## β-gallium sesquioxide, temperature: 300
r2SCAN results
phonon thermal conductivity κ_ph in the direction where it is highest, from the Boltzmann equation with r2SCAN at 300 K: 21.87 W/mK
r2SCAN-BTE orientationally averaged lattice thermal conductivity at 300 K in the isotopically pure limit: 17.80 W/mK
four-phonon (4ph) share of scattering among the phonons responsible for heat transport at 300 K from the Peierls–Boltzmann equation in r2SCAN: 4.7 %
phonon mean free path at which the normalized cumulative κ_L reaches 0.5 (BTE with r2SCAN, T = 300 K): 73.0 nm
κ_lat along the a axis at 300 K from the phonon Boltzmann equation in r2SCAN: 13.75 W/mK
BTE-calculated b-direction phonon thermal conductivity κ_ph at 300 K in r2SCAN: 21.87 W/mK
experiment: thermal conductivity = 0.2 W/(cm K) (β)